DFT results

We ran r2SCAN+rVV10 on BaCs2P2O6 [R-3m] and found that its atomic volume is 18.9 Å^3/atom.
When the gadolinium tantalum niobium oxide Gd12TaNb3O28 [C2/m] is calculated with r²SCAN, the atomic volume is 13.7 Å^3/atom.
When the hafnium cobalt arsenide HfCoAs [P4/nmm] is calculated with r²SCAN, the atomic volume is 15.0 Å^3/atom.
We ran HSE06 on Ag2ZnGeTe4 [I-4] and found that its atomic volume is 30.8 Å^3/atom.